With r2SCAN, we obtain for Cs1 S1 Sc1 Se1 (space group No. 160) a volume of 28 Å³ per atom.